Sr2NbO3N in Immm | a calculation of effective masses (r²SCAN on HSE06's structure, without spin-orbit coupling) | direction-averaged effective mass of electrons or holes, whichever is heavier (r2SCAN): 0.38 m_0